Simulation summary

film of NbPd$_3$(001) on Cu$_3$NbSe$_4$(100) by r2SCAN+rVV10 → shortest distance across 2.57 Å, interface dipole -0.0595 eV
film of cubic C(111) on TeO$_3$(10$\bar{1}$1), fit 3 by r2SCAN+rVV10 → shortest distance across 1.37 Å
Fd-3m C(110) on Pmc21 ScAlN2(110) [wurtzite (10-10)], fit 2 by r2SCAN+rVV10 → shortest distance across 1.38 Å
film of TiRe(110) on LiTaO$_3$(11$\bar{2}$0) by r2SCAN+rVV10 → shortest distance across 1.97 Å, interface dipole 0.658 eV
film of AuSn(10$\bar{1}$0) on La$_2$SiO$_5$(010) by r2SCAN+rVV10 → shortest distance across 2.14 Å, interface dipole 1.25 eV
film of In(001) on Cu$_3$PSe$_4$(110) by r2SCAN+rVV10 → shortest distance across 2.63 Å, interface dipole -0.258 eV
Im-3m Nb(100) on I41/amd Mg2NF(001) by r2SCAN+rVV10 → shortest distance across 2.22 Å, interface dipole 1.75 eV
film of PrH$_2$(111) on AlGaN$_2$(010) [wurtzite (10-10)] by r2SCAN+rVV10 → shortest distance across 1.68 Å, interface dipole -1.42 eV